{"formula": "MoTe4Br", "sg": "P-1", "case": "sheet, 2 layers", "xc": "rVV10", "electron affinity [eV]": 4.27}
{"formula": "Tl2BiSbSe4", "sg": "C2/m", "case": "(010) surface, 4.2 Å film", "xc": "PBEsol", "electron affinity [eV]": 3.32}
{"formula": "TiSi3C4", "sg": "No. 156", "case": "(11-20) surface plane, 7.8 Å film", "xc": "PBEsol", "electron affinity [eV]": 3.96}
{"formula": "ordered Sn0.5Ge0.5", "sg": "No. 166", "case": "(0001) surface plane, 7.1 Å film, hydrogen-capped", "xc": "PBE+D3(BJ)", "electron affinity [eV]": 4.45}
{"formula": "KNaTe", "sg": "No. 62", "case": "(001) surface plane, 18.8 Å film", "xc": "BLYP", "electron affinity [eV]": 1.06}
{"formula": "PbSiCTe", "sg": "No. 160", "case": "free-standing 2D crystal, 1 layer", "xc": "RPBE", "remark": "doubtful", "electron affinity [eV]": 3.68}
{"formula": "ordered Ge0.5Si0.5O2", "sg": "No. 14", "case": "(001) surface plane, 9.4 Å film", "xc": "HSE06@PBE", "electron affinity [eV]": 4.05}
{"formula": "Ga3PAsSb", "sg": "No. 156", "case": "(11-20) surface plane, 8.1 Å film", "xc": "PBEsol", "electron affinity [eV]": 4.07}
{"formula": "CdCl2", "sg": "No. 166", "case": "free-standing 2D crystal, 5 layers", "xc": "r2SCAN", "electron affinity [eV]": 4.06}
{"formula": "ScAl2P3", "sg": "No. 187", "case": "(11-20) surface plane, 3.6 Å film", "xc": "PBE", "electron affinity [eV]": 4.63}
{"formula": "AlPN2", "case": "free-standing 2D crystal", "xc": "PBE", "electron affinity [eV]": 4.39}
{"formula": "ordered Hf0.5Zr0.5S2", "sg": "No. 12", "case": "free-standing 2D crystal, 1 layer", "xc": "revTPSS", "electron affinity [eV]": 5.29}